DFT results

According to DFT-r2SCAN, HgZnGeS4 (I-4, #82) has a maximum eigenvalue of the hole effective-mass tensor of 6.55 m_e, a separation ΔE between the top valence band and the next lower band at the hole band edge of 0.31 eV, a smallest direct gap between the first and second conduction bands near the band edge of 1.40 eV, a minimum splitting between the top two valence bands near the VBM of 0.00 eV, a magnitude of the exchange splitting of the conduction band edge of 0.00 eV and a magnitude of the exchange splitting of the valence band edge of 0.00 eV.

According to r²SCAN+rVV10, RbNbS3 (Cmc21, #36) has a maximum eigenvalue of the hole effective-mass tensor of 3.97 m_e, a separation ΔE between the top valence band and the next lower band at the hole band edge of 0.50 eV, a smallest vertical gap to the next band up among states near the conduction band edge of 0.78 eV, a minimum splitting between the top two valence bands near the VBM of 0.17 eV, a magnitude of the exchange splitting of the conduction band edge of 0.00 eV and a magnitude of the exchange splitting of the valence band edge of 0.00 eV.

At the r²SCAN+rVV10 level, GaTeCl (Pnnm) shows a maximum eigenvalue of the hole effective-mass tensor of 2.70 m_e, a separation ΔE between the top valence band and the next lower band at the hole band edge of 0.17 eV, a smallest vertical gap to the next band up among states near the conduction band edge of 0.00 eV, a minimum splitting between the top two valence bands near the VBM of 0.00 eV, a magnitude of the exchange splitting of the conduction band edge of 0.00 eV and a magnitude of the exchange splitting of the valence band edge of 0.00 eV.

At the r²SCAN+rVV10 level, Ca2Sn (Pnma) shows a maximum eigenvalue of the hole effective-mass tensor of 1.23 m_e, a separation ΔE between the top valence band and the next lower band at the hole band edge of 0.84 eV, a smallest vertical gap to the next band up among states near the conduction band edge of 0.00 eV, a minimum splitting between the top two valence bands near the VBM of 0.71 eV, an averaged effective mass of the heavier carrier type (electron or hole) of 0.35 m_e and a contrast between electron and hole directions of 35.1.

According to DFT-r2SCAN, AuScO2 (R-3m, #166) has a maximum eigenvalue of the hole effective-mass tensor of 1.70 m_e, a separation ΔE between the top valence band and the next lower band at the hole band edge of 1.47 eV, a smallest vertical gap to the next band up among states near the conduction band edge of 1.18 eV, a minimum splitting between the top two valence bands near the VBM of 1.37 eV, an averaged effective mass of the heavier carrier type (electron or hole) of 0.64 m_e and a heavier-to-lighter carrier mean effective mass ratio of 1.30.

According to r²SCAN+rVV10, AsTeI (P3m1, #156) has a maximum eigenvalue of the hole effective-mass tensor of 0.96 m_e, a DOS effective mass md* for holes of 3.18 m_e, a separation ΔE between the top valence band and the next lower band at the hole band edge of 0.73 eV and a minimum splitting between the top two valence bands near the VBM of 0.59 eV.

According to r²SCAN+rVV10, Sr2GaTaO6 (I4/m, #87) has a maximum eigenvalue of the hole effective-mass tensor of 2.70 m_e, a separation ΔE between the top valence band and the next lower band at the hole band edge of 0.00 eV, a smallest vertical gap to the next band up among states near the conduction band edge of 0.00 eV, a minimum splitting between the top two valence bands near the VBM of 0.00 eV, a magnitude of the exchange splitting of the conduction band edge of 0.00 eV and a magnitude of the exchange splitting of the valence band edge of 0.00 eV.

According to r²SCAN+rVV10, Ag2SrSiSe4 (I222, #23) has a maximum eigenvalue of the hole effective-mass tensor of 0.66 m_e, a separation ΔE between the top valence band and the next lower band at the hole band edge of 1.82 eV, a smallest vertical gap to the next band up among states near the conduction band edge of 1.50 eV, a minimum splitting between the top two valence bands near the VBM of 1.70 eV and a Nv*K* (electrons) of 1.1.

At the r²SCAN+rVV10 level, GaGeS (R-3m, #166) (remark: or more) shows a maximum eigenvalue of the hole effective-mass tensor of 50 m_e.

At the DFT-r2SCAN level, γ-MnS (P63mc, #186) shows a maximum eigenvalue of the hole effective-mass tensor of 4.02 m_e, a separation ΔE between the top valence band and the next lower band at the hole band edge of 0.10 eV, a smallest vertical gap to the next band up among states near the conduction band edge of 0.00 eV and a minimum splitting between the top two valence bands near the VBM of 0.00 eV.

At the DFT-r2SCAN level, ThTe2I2 (C2/m, #12) shows a maximum eigenvalue of the hole effective-mass tensor of 37.98 m_e, a separation ΔE between the top valence band and the next lower band at the hole band edge of 0.41 eV, a smallest vertical gap to the next band up among states near the conduction band edge of 0.89 eV, a minimum splitting between the top two valence bands near the VBM of 0.25 eV and a ⟨mh*⟩ parallel to the layers (r²SCAN) of 1.58 m_e.

At the a calculation of effective masses (r²SCAN on HSE06's structure, without spin-orbit coupling) level, Sr2AlSbO6 (P4/mmm, #123) (remark: or more) shows a maximum eigenvalue of the hole effective-mass tensor of 50 m_e.

At the r²SCAN+rVV10 level, InSiHS (Pmn21, #31) (remark: or more) shows a maximum eigenvalue of the hole effective-mass tensor of 50 m_e.

At the r²SCAN+rVV10 level, monoclinic Cu2GeS3 (Cc, #9) shows a maximum eigenvalue of the hole effective-mass tensor of 2.46 m_e, a separation ΔE between the top valence band and the next lower band at the hole band edge of 0.08 eV, a smallest vertical gap to the next band up among states near the conduction band edge of 0.58 eV, a minimum splitting between the top two valence bands near the VBM of 0.03 eV, a magnitude of the exchange splitting of the conduction band edge of 0.00 eV and a magnitude of the exchange splitting of the valence band edge of 0.00 eV.

According to DFT-r2SCAN, LiMg4Sb3 (R-3m) has a maximum eigenvalue of the hole effective-mass tensor of 1.38 m_e, a DOS effective mass md* for holes of 0.66 m_e, a separation ΔE between the top valence band and the next lower band at the hole band edge of 0.17 eV, a minimum splitting between the top two valence bands near the VBM of 0.09 eV and a Nv*K* (electrons) of 6.3.

According to DFT-r2SCAN, GeF2 (P212121, #19) has a maximum eigenvalue of the hole effective-mass tensor of 2.64 m_e, a separation ΔE between the top valence band and the next lower band at the hole band edge of 0.84 eV, a smallest vertical gap to the next band up among states near the conduction band edge of 0.00 eV, a minimum splitting between the top two valence bands near the VBM of 0.46 eV, an average effective mass of the heavier carrier (r2SCAN) of 2.16 m_e and a heavier-to-lighter carrier mean effective mass ratio (r2SCAN) of 1.73.

At the r²SCAN+rVV10 level, orthorhombic SiS2 shows a maximum eigenvalue of the hole effective-mass tensor of 7.91 m_e, a separation ΔE between the top valence band and the next lower band at the hole band edge of 0.98 eV, a smallest vertical gap to the next band up among states near the conduction band edge of 0.97 eV and a minimum splitting between the top two valence bands near the VBM of 0.81 eV.

At the DFT-r2SCAN level, GeH (P63/mmc, #194) (remark: or more) shows a maximum eigenvalue of the hole effective-mass tensor of 50 m_e.

At the DFT-r2SCAN level, glaserite-type Tl2MoO4 (P-3m1) shows a maximum eigenvalue of the hole effective-mass tensor of 2.70 m_e, a separation ΔE between the top valence band and the next lower band at the hole band edge of 0.77 eV, a smallest vertical gap to the next band up among states near the conduction band edge of 0.14 eV, a minimum splitting between the top two valence bands near the VBM of 0.44 eV, a magnitude of the exchange splitting of the conduction band edge of 0.00 eV and a magnitude of the exchange splitting of the valence band edge of 0.00 eV.

At the DFT-r2SCAN level, BaCu2O2 (Fmmm, #69) shows a maximum eigenvalue of the hole effective-mass tensor of 3.72 m_e, a DOS effective mass md* for holes of 0.96 m_e, a separation ΔE between the top valence band and the next lower band at the hole band edge of 1.08 eV and a minimum splitting between the top two valence bands near the VBM of 1.00 eV.

According to r²SCAN+rVV10, half-Heusler YNiSb has a maximum eigenvalue of the hole effective-mass tensor of 0.32 m_e, a separation ΔE between the top valence band and the next lower band at the hole band edge of 0.00 eV, a smallest vertical gap to the next band up among states near the conduction band edge of 2.29 eV, a minimum splitting between the top two valence bands near the VBM of 0.00 eV, a magnitude of the exchange splitting of the conduction band edge of 0.00 eV and a magnitude of the exchange splitting of the valence band edge of 0.00 eV.

At the DFT-r2SCAN level, AgBiTe2 (R-3m, #166) shows a maximum eigenvalue of the hole effective-mass tensor of 0.221 m_e, a separation ΔE between the top valence band and the next lower band at the hole band edge of 0.36 eV and a Nv*K* (electrons) of 9.7.

According to r²SCAN+rVV10, NaGeAs (R3m, #160) has a maximum eigenvalue of the hole effective-mass tensor of 3.41 m_e, a separation ΔE between the top valence band and the next lower band at the hole band edge of 0.83 eV, a smallest vertical gap to the next band up among states near the conduction band edge of 1.33 eV, a minimum splitting between the top two valence bands near the VBM of 0.54 eV, an averaged effective mass of the heavier carrier type (electron or hole) of 0.39 m_e and a contrast between electron and hole directions of 25.1.

According to r²SCAN+rVV10, Cs2AgAsBr6 (Fm-3m) has a maximum eigenvalue of the hole effective-mass tensor of 0.37 m_e, a separation ΔE between the top valence band and the next lower band at the hole band edge of 0.87 eV, a smallest vertical gap to the next band up among states near the conduction band edge of 2.30 eV, a minimum splitting between the top two valence bands near the VBM of 0.77 eV, a highest conduction- or valence-band effective mass m* in any direction of 0.37 m_e and a heavier of the conduction- and valence-band DOS masses of 1.02 m_e.